At the ωB97X-D3(BJ) level, the reactant complex of the gas-phase ligand exchange MoO2F2 + Al(N(CH3)2)3 → MoO2(N(CH3)2)F + Al(N(CH3)2)2F (singlet) shows an Al–F distance (bond formed in the reaction) of 4.18 angstrom and an aluminum-fluorine bond order from Mayer analysis for the bond that the reaction forms of 0.00. At the PBEsol level, the band of the umbrella of CH3 bonded to C (mixed with the wag of CH2 bonded to C and N; 2 modes per cell) at the reacting site before the step O-H* + O-SiH2(NEt2)* → (O)2SiH2* + HNEt2 (earlier: SiH2(NEt2)2 binds at O-H and loses NEt2 as HNEt2) on amorphous InGaZnO4 with a surface OH density of 6.9 nm⁻² (1.2 nm² cell) (remark: such values missed their lab check in r2SCAN+rVV10; one small patch, and a learned potential made the glass) shows an intensity-weighted band center in the harmonic approximation of 1335 1/cm. At the LAK on r²SCAN geometries level, a Ga atom (neighbours O at 1.85, 1.87 and 1.91 Å; H at 1.58 Å; nearest metal Zn at 2.96 Å; 1.58 Å from the defect) at an O vacancy holding two H (charge +2; as one H on metal and a hydroxyl; the missing O was bonded to 1 Ga and 3 Zn; nearest metals Ga at 1.7 Å, Zn at 2.3 Å, Zn at 2.8 Å, Zn at 3.0 Å and Zn at 3.4 Å) in non-crystalline Ga-Zn oxide of metal composition Ga:Zn = 1:2 (remark: such values missed their lab check; a learned potential made the glass) shows a nuclear quadrupole coupling constant C_Q of ⁷¹Ga of -18.7 MHz and a ηQ of 0.76. At the PBEsol level, the band of the antisymmetric C-H stretch of CH3 bonded to N (mixed with the C-H stretch of CH3 bonded to Si; the lower in wavenumber of 2 such; 2 modes per cell) at the reacting site after the step SiMe3(NMe2) → SiMe3* + NMe2* on bare β-Ga2O3(010) (1.4 nm² cell) (remark: not checked against measurements; the product may have lower forms; rough, from few k-points) shows an infrared intensity per cell, sum of the two in-plane polarizations of 64 km/mol. At the RPBE ΔSCF on r²SCAN+rVV10 geometries level, a C atom (bonded to 3 H and N; one of 8 alike) of intact adsorbed Sn(NMe2)4 on clean NiSi(010) surface (indexed in Pnma with b as the shortest axis) (coverage 0.44 per nm²) (remark: its lab check passed, but had no case like this; the thin slab distorts; the surface is metastable, as it has a lower form; at best metastable, as a reacted form is lower; a charge-transfer final state, so the main line may lie higher) shows a BE(C 1s) relative to the Fermi edge with single-line experimental calibration of 285.22 eV. According to HSE06 on r²SCAN geometries, interstitial Cr atom at an intrinsic stacking fault (ISF) on (111) in silicon in Fd-3m (charge +1) (remark: not checked against measurements) has a segregation energy for the most stable site in the planar fault, with negative values meaning binding of -0.088 eV and an E_seg at the near-fault site favoured by r2SCAN but not by this method, negative for binding of -0.009 eV. At the DD-r²SCAN level, Tc on Zr's site in monoclinic ZrO2 in P21/c (net spin 2 μB at charge -3 and 1 μB at charge -4, in a metastable form at charge -4) (remark: one charge is never the lowest (negative U); the spin is unsure; the host also self-traps holes; such values missed their lab check) shows a photoluminescence linewidth at 0 K for recombination of a valence-band hole with the defect in charge state -4 of 0.50 eV. According to HSE06, C on Ge's site next to interstitial H in diamond-cubic Ge in Fd-3m (at the measured lattice, charge 0, spin 1/2, about C3v symmetry, nucleus: Ge with 1 H at 2.17 Å and 3 Ge at 2.41 to 2.42 Å, with the most spin) (remark: the isotropic part lacks core polarization) has a smallest-magnitude principal value of the ⁷³Ge hyperfine tensor of -41.1 MHz, a ⁷³Ge A-tensor principal component (second largest in magnitude) of -41.1 MHz and a ⁷³Ge A-tensor eigenvalue of largest magnitude of -124 MHz. According to HSE06 on r²SCAN geometries, an O atom (bonded to 3 Ga; 3.24 Å from the defect) at an O vacancy (charge 0; the missing O was bonded to 3 Ga; nearest metals Ga at 1.5 Å, Ga at 1.6 Å, Ga at 2.1 Å, Ga at 3.6 Å and Ga at 3.7 Å) in non-crystalline Ga-Zn oxide of metal composition Ga:Zn = 5:1 (remark: such values missed their lab check; a learned potential made the glass) has an oxygen-17 quadrupolar coupling C_Q of 5.69 MHz. According to r²SCAN on HSE06 geometries, vanadium (V, which isn't a vacancy) on Si's site next to interstitial H in 4H-SiC in P63mc (4H polytype, charge 0, spin 1, on the quasi-cubic site of Si, about Cs symmetry, nucleus: C with 3 Si at 1.84 to 1.85 Å and 1 V at 2.00 Å, 2.0 Å from the atom with the most spin) has an atomic spin population (Voronoi partitioning) of 0.001 electrons. According to rev-vdW-DF2 on r²SCAN+rVV10 geometries, the reaction Si-C + CH3OH → Si-OCH3 + H-C of one molecule with one Si-C bond in SiOCN (amorphous, 11 at% H, model formula Si40O40N18C10H14) (at one 1.84 Å bond picked as typical, with the attacked Si bonded to 1 O and 3 C, and the leaving C to 2 H and 2 Si at angles of 105°, 109° and 114° to the bond) (remark: not checked against measurements; the glass is a bond-switching model) has an energy of the pre-reaction complex relative to the gas-phase molecule and the bare glass of -0.80 eV. According to PBEsol, a lone W adatom on the Mn-alloyed Al(111) surface, with Mn in 25% of top-layer sites (remark: the same calculation in r2SCAN+rVV10 missed its lab check on metal adatoms; the adatom is metastable, as it's lower once it enters or rearranges the surface; the adatom is partly embedded, or the surface buckles under it; the added element's arrangement is assumed) has an adatom binding energy relative to the free atom (negative = bound) of -7.150 eV.